DFT results

crystal	system	functional	remark	result
isolated slab with 8 metal-atom layers built from bulk ferroelectric Pca21 ZrO₂ in the (101) orientation	polar axis c, with 1 × (O added as a peroxide) on each face per 37 Å² cell	r2SCAN+rVV10	not checked against measurements; it may have no barrier to the lower form; only metastable	average Bader charge per cation in cation layer 7 from the P+ surface 2.66 e; average Bader charge per cation in cation layer 8 from the P+ surface 2.61 e
a free-standing (011) film of 8 cation layers cut from non-polar orthorhombic (Pbcn) Hf0.5Zr0.5O2	indexed on a 4.9 × 5.7 × 5.2 Å cell, Hf and Zr in alternate planes, with 3 H2O taken up on each face per 38 Å² cell	r2SCAN+rVV10	not checked against measurements; sensitive to the arrangement of H	layer-averaged cation Bader charge (cation layer 7, numbered from the side with the higher vacuum level) 2.67 e; layer-averaged cation Bader charge (cation layer 8, numbered from the side with the higher vacuum level) 2.69 e